First-principles data

r2SCAN on HSE06 geometries predicts that interstitial W in wurtzite GaN [P63mc] (charge +1, spin 1/2, about Cs symmetry, nucleus: Ga with 4 N at 1.89 to 1.98 Å and 1 W at 2.57 Å, 2.57 Å from the atom with the most spin) (remark: the isotropic part lacks core polarization; in a test radical the isotropic part was over 25% off the all-electron value) has a ⁶⁹Ga isotropic hyperfine coupling of -41.9 MHz and a ⁶⁹Ga anisotropic hyperfine parameter b (A∥ = a + 2b) of 2.98 MHz.